## H adatom on clean GaAs(110), areal density of adsorbates: 0.74 nm⁻²
HSE06-D3//r2SCAN+rVV10 results
remark: the same calculation in r2SCAN+rVV10 missed its lab check
adsorption energy (negative if bound): -1.56 eV
adsorption energy (against half a free H2 molecule): 0.71 eV

## C at the Σ5(001) twist GB in fcc Rh, interstitial solute, 2.77×10¹⁴ atoms/cm²
PBEsol + Landauer transport results
remark: the same calculation in r2SCAN missed its lab check on pure metals' clean boundaries; may not be converged
specific resistance added to the clean boundary's: 0.049 fΩ m²
specific resistance: 0.471 fΩ m²
mean electron reflection probability: 52.6 %
Landauer conductance per area: 1.118 ×10¹⁵ S/m²

## thermal ALD of Ru on Ru(0001) from Ru(C6H6)(chd), then O3, doses: 10 Pa for 2 s then 100 Pa for 10 s, with 5 s purges, chd: 1,3-cyclohexadiene
a mean-field microkinetic model on rev-vdW-DF2 (worse than guessing on published processes) results
remark: this model missed its lab check; depends on steps whose barriers are unknown; the model has no sink for the precursor's carbon, so any that stays limits growth; self-limited growth
net Ru growth per cycle (300 °C): 3.5 atoms/nm²
net Ru growth per cycle (400 °C): 2.2 atoms/nm²

## amorphous In-Ga-Zn oxide (In:Ga:Zn = 2:1:1), H atom (neighbours In at 1.74 Å (which has 4 O); nearest O at 2.84 and 2.90 Å) at an O vacancy holding one H (charge +1; as H on metal; the missing O was bonded to 1 In and 2 Ga; nearest metals In at 1.9 Å, Ga at 2.4 Å, Ga at 2.7 Å, Zn at 3.2 Å and Zn at 3.3 Å)
DFT-r2SCAN results
remark: such values missed their lab check, which had only other elements; a learned potential made the glass
quadrupole coupling C_Q of ²H: 0.064 MHz
field-gradient asymmetry η: 0.10

## the gas-phase insertion RhH(CO)4 + SiH2 → Rh(SiH3)(CO)4
PW6B95-D3(BJ)//ωB97X-D3(BJ) results
remark: the same calculation in ωB97M-V missed its lab check on transition metals' reaction enthalpies
reaction enthalpy at 298 K: -275.0 kJ/mol

## Y₃Cu₄Ge₄ (space group Immm), r2SCAN-relaxed structure, a < b < c
HSE06 + Boltzmann transport with a constant mean free path results
remark: the same calculation in r2SCAN missed its lab check; so anisotropic that a polycrystal's value can lie far from the mean
ordinary weak-field Hall coefficient at 295 K (negative if electron-like) (field along a): 5.36 ×10⁻¹⁰ m³/C
ordinary weak-field Hall coefficient at 295 K (negative if electron-like) (field along b): 9.24 ×10⁻¹⁰ m³/C
ordinary weak-field Hall coefficient at 295 K (negative if electron-like) (field along c): 12.1 ×10⁻¹⁰ m³/C
ordinary weak-field Hall coefficient at 295 K (negative if electron-like) (averaged over directions): 8.89 ×10⁻¹⁰ m³/C

## B substituting for Si at the coincidence interface of Si-terminated NiSi2(111) with Ti-terminated TiN(111), most stable solute position, Γ = 1/0.88 atoms/nm², 7:12 interface supercell, twisted by 10.9°, TiN lattice strained -2.8% and -2.8%
DFT-r2SCAN results
remark: an idealized interface, with no sites tried inside the TiN
shortest B-Ni distance from the solute: 2.10 Å
shortest B-Si distance from the solute: 2.12 Å
shortest B-Ti distance from the solute: 2.28 Å
Bader charge of the B solute: -1.09 e
Hirshfeld magnetic moment of the B solute: 0.00 μB
Voronoi volume of the B solute: 11.9 Å³

## atomically smooth, adsorbate-free Zr-terminated Zr₂Si(101) with the CuAl₂ structure, (Si) subsurface layer 0.38 Å below the top layer as cut, p(1×1) cell
r2SCAN + Boltzmann transport results
remark: this method missed its lab check on pure metals
diffuseness 1 - p of electron scattering (share of drift momentum lost, 0 if specular): 0.673
added resistivity times thickness per surface of a thick film (averaged over current directions): 36.74 μΩ cm nm
added resistivity times thickness per surface of a thick film (current along [010]): 27.23 μΩ cm nm
added resistivity times thickness per surface of a thick film (current along [10-1]): 46.63 μΩ cm nm
diffuseness 1 - p of electron scattering (share of drift momentum lost, 0 if specular) (before relaxation): 0.689
added resistivity times thickness per surface of a thick film (if it were fully diffuse): 54.57 μΩ cm nm

## Mg on In's site with added H near the interface of amorphous Al2O3 on amorphous In3GaZn2O8, 2.4 Å into the amorphous In3GaZn2O8 from interface 1
DFT-HSE06 results
remark: one site in one model
net spin moment (charge state -2): 0.00 μB

## amorphous ternary oxide containing indium and zinc in a mole ratio of 1 to 2, O atom (bonded to 1 In and 4 Zn; to 1 In and 3 Zn without the defect; 3.77 Å from the defect) at interstitial H (charge +1; as a hydroxyl; nearest metals Zn at 2.5 Å, Zn at 2.5 Å, In at 2.7 Å, In at 2.9 Å and Zn at 3.1 Å)
DFT-r2SCAN results
remark: such values missed their lab check; a learned potential made the glass; includes a lasting rearrangement of the glass
quadrupole coupling C_Q of ¹⁷O: 1.98 MHz
field-gradient asymmetry η: 0.55

## Ir–(cyclic C(CH₂)CHCHCHCH) fragment on the Ir(211) surface
rev-vdW-DF2 results
net Bader charge on the adsorbate: -0.15 e
work function change on adsorption (one adsorbate per 1.09 nm²): -0.98 eV
highest harmonic wavenumber of the adsorbate: 3107 cm-1

## junction of two fcc Cu(001) electrodes with 7 C atoms per nm² between them, stacking from bottom to top, close-packed rows parallel
LAK + Landauer transport results
remark: the same calculation in r2SCAN missed its lab check on sharp joins of pure metals; an idealized interface
specific resistance: 0.506 fΩ m²
mean electron reflection probability: 35.9 %
Landauer conductance per area: 0.7102 ×10¹⁵ S/m²

## InAl₇N₈ (space group Cm), La_In defect, ordered alloy, Δμ_La = -2.89 eV and Δμ_In = 0 eV relative to the elemental phases
r2SCAN with HSE06 band edges results
remark: not checked against measurements
formation energy with Fermi level at valence band top (charge 0): 2.90 eV
formation energy with Fermi level in mid gap: 2.90 eV

## the gas-phase dissociative electron attachment e⁻ + TaI4 → TaI3 + I⁻
PBE0-D3(BJ)//ωB97X-D3(BJ) results
remark: not checked against measurements; a ground state's spin is unsure
thermochemical threshold energy at 0 K: 0.21 eV

## otherwise H-covered 4H-SiC(0001) with bilayer steps, reaction SiCl3CH3(g) → SiCl2CH3* + Cl* (dissociative adsorption; SiCl2CH3 goes to the C atom and Cl to the Si atom) at an atom of a step's edge and a top atom bonded to it (bare C and bare Si), 2.62 nm² cell
r2SCAN+rVV10 results
zero-point correction to the activation barrier (from the adsorbed state): 0.00 eV
zero-point correction to the transition-state energy (relative to the separated reactants): 0.03 eV
zero-point correction to the adsorption energy before reaction: 0.03 eV
zero-point correction to the reaction energy (from the separated reactants to the product): 0.07 eV

## non-crystalline InGaZnO₄ formed by cooling at 3 kelvin per picosecond, O atom (bonded to 2 Ga and 1 Zn at 1.85 to 1.93 Å), quenched, defect-free, sample ID 7
r2SCAN with semicore states results
remark: such values missed their lab check; a learned potential made the glass
quadrupole coupling C_Q of ¹⁷O: 3.90 MHz

## amorphous In-Ga-Zn-O (In:Ga:Zn = 3:1:2), O atom (neighbours In at 2.08 Å (which has 6 O), In at 2.10 Å (5 O), In at 2.10 Å (5 O)), melt-quench model no. 4, without defects, 1 eV smearing, energy calibration from the experimental ZnO peak position
r2SCAN with a full core hole results
remark: not checked against measurements; a learned potential made the glass
peak cross-section of the O K-edge absorption (1st of 3 peaks): 0.77 Mb
peak cross-section of the O K-edge absorption (2nd of 3 peaks): 0.58 Mb
peak cross-section of the O K-edge absorption (3rd of 3 peaks): 0.84 Mb

## Ir interstitial in a-Si₃N₄, charge state 0, averaged over cells
DFT-r2SCAN results
remark: a learned potential made the glass; the guest binds to a flaw of the glass in some cells
Bader charge of Ir (at the start of migration): -0.43 e
net spin moment (at the start of migration): 1 μB
distance from Ir to its nearest atom (at the start of migration): 2.03 Å
strain energy of the glass (at the start of migration): 3.96 eV

## amorphous HfO₂ film surface with an areal OH density of 6.7/nm², reaction O-H* + Hf(MeCp)2Me(OMe) → O-Hf(MeCp)2(OMe)* + CH4 (Hf(MeCp)2Me(OMe) = methoxo(methyl)bis(methylcyclopentadienyl)hafnium) at a full inhibitor layer of trimethoxy(propyl)silane (bound by Si(nPr)(OMe)3 + H* → SiC5H13O2* + CH4O; 2.5 per nm²), 1.19 nm² of surface per supercell
ωB97M-V//r2SCAN+rVV10 results
remark: not checked against measurements; from a constrained structure, not a true saddle; one patch of a glass that a learned potential made
transition-state energy (relative to the separated reactants): 4.15 eV
activation barrier (from the adsorbed state): 5.13 eV
shift of the transition-state energy by the inhibitor (inhibited less uninhibited surface, each at its best site): 4.64 eV

## LaIr2As2 (space group P4/nmm), r2SCAN structure
DFT-r2SCAN results
ballistic conductance per area (across the (001) plane): 0.263 ×10¹⁵ S/m²
ballistic conductance per area (across the (100) plane): 0.402 ×10¹⁵ S/m²
ballistic conductance per area (across the (110) plane): 0.382 ×10¹⁵ S/m²
ballistic conductance per area (across the (101) plane): 0.397 ×10¹⁵ S/m²
ballistic conductance per area (across the (111) plane): 0.380 ×10¹⁵ S/m²

## silicon–krypton neutral-atom pair in isolation, classical trajectories on the repulsive branch of the lowest potential curve found, at the stated c.m. energy
scalar-relativistic PBE0 results
remark: not checked against measurements
momentum-transfer cross section (at 100 eV): 3.90 Å²
momentum-transfer cross section (at 300 eV): 2.15 Å²
momentum-transfer cross section (at 1000 eV): 1.04 Å²
momentum-transfer cross section (at 3000 eV): 0.479 Å²

## the gas-phase protolysis MoCl4 + CH3OH → Mo(CH3O)Cl3 + HCl
r2SCAN-D4//ωB97X-D3(BJ) results
remark: the same calculation in ωB97M-V missed its lab check on activation energies; the saddle lies below the separated products
activation enthalpy at 298 K (from separated reactants, triplet path): -9.5 kJ/mol

## hydroxylated β-Ga₂O₃(010) (5.8 terminal and 5.8 bridging OH/nm²) after adsorption of 4.4 HF/nm², periodic surface cell, 1.37 nm² in area
r2SCAN+rVV10 results
shift of the vacuum level from the unmodified surface (against the potential deep in the slab): 0.10 eV

## SiO₂ in the amorphous state, one He atom, bottleneck of one cell, ring = 9 Si + 9 O, d(bottleneck center–nearest atom) = 2.63 Å in the unperturbed host, guest–host d_min = 2.66 Å for He···O
r2SCAN+rVV10 results
remark: not checked against measurements; a learned potential made the glass
barrier to permeation (highest point of the easiest path through the glass, relative to the free gas): 0.01 eV
barrier to diffusion (highest point of the easiest path through the glass, relative to the lowest site): 0.05 eV
zero-point correction to the barrier to permeation: 0.02 eV

## Cu_5 on unpassivated Si(100) p(2×2) (buckled-dimer reconstruction), adsorption only, no surface reaction
rev-vdW-DF2 results
remark: the same calculation in r2SCAN+rVV10 missed its lab check; an atom lies within the surface; rests on an intact structure that is metastable against reacting with the surface
energy of the heaped or upright form less the flat-lying form: 0.36 eV

## dissociation of SiH₂N(C(CH₃)(NCH₃))(CH₃)* into SiHN(C(CH₃)(NCH₃))(CH₃)* and H* on Ni-terminated δ-Ni₂Si(100) (cell axes b < a < c)
r2SCAN+rVV10//rev-vdW-DF2 results
remark: not checked against measurements
reaction energy (each species adsorbed separately): 0.04 eV

## the aqueous cleavage of the Si-Si bond of SiH2(OH)-SiH3 (a cluster model of silicon) by HF2⁻, 3 further explicit waters, etchant at 1 mol/L, associative path
ωB97M-V/SMD//B3LYP-D4 results
remark: this method missed its lab check
electronic energy of the product complex relative to the separated reactants: -169.9 kJ/mol

## a-SiCN:H with 39 at.% H (modeled as Si₃₆N₂₂C₂₈H₅₄), reaction Si-C + NH3 → Si-NH2 + H-C of one molecule with one Si-C bond, single representative site, bond length 1.85 Å, nearest neighbors 1 H, 1 N and 2 C for the attacked Si and 1 H and 3 Si for the leaving C, whose other bonds lie at 106°, 110° and 116° to the breaking bond
r2SCAN+rVV10 results
remark: the glass is a bond-switching model
zero-point correction to the energy of the molecule beside the bond before it reacts (relative to the free gas and the empty glass): 0.07 eV
zero-point correction to the reaction energy (from the free gas and the empty glass): 0.10 eV

## gaseous MoF5(OH), name: pentafluoro(hydroxo)molybdenum
ωB97M-V//ωB97X-D3(BJ) results
remark: not checked against measurements
vertical ionization energy: 13.74 eV
adiabatic ionization energy: 11.75 eV
vertical electron affinity: 3.21 eV
adiabatic electron affinity: 3.89 eV
anion vertical detachment energy: 4.46 eV

## rock-salt MgO with 1 Be for Mg in 16 formula units, (001) film at 0% biaxial strain, space group R3m, pseudocubic axes a ≤ b
r2SCAN+rVV10 results
remark: not checked against measurements; includes local shifts around the defects
mean polar displacement of Mg along a: 0.017 Å
mean polar displacement of Mg along b: 0.017 Å
mean polar displacement of Mg along c: 0.017 Å
ionic polarization from formal charges: 11.3 μC/cm²

## NH₃ surface species on C54-TiSi₂(131) with Si and Ti in the outermost layer (axis lengths a < b < c)
optB88-vdW//rev-vdW-DF2 results
remark: the same calculation in rev-vdW-DF2 missed its lab check on binding energies
harmonic free energy of adsorption at 10 Pa (200 °C): -0.38 eV
harmonic free energy of adsorption at 10 Pa (300 °C): -0.17 eV
harmonic free energy of adsorption at 10 Pa (400 °C): 0.04 eV

## sapphire (alumina), Zn_Al defect, charge +1, spin 1, about C3 symmetry, nucleus: Al with 6 O at 1.84 to 1.96 Å, 1.9 Å from the atom with the most spin, mean of 3 alike
DD-PBE0 on HSE06 geometries results
remark: the isotropic part lacks core polarization
isotropic ²⁷Al hyperfine coupling a: -7.43 MHz
axial ²⁷Al hyperfine coupling b (A∥ = a + 2b): 0.34 MHz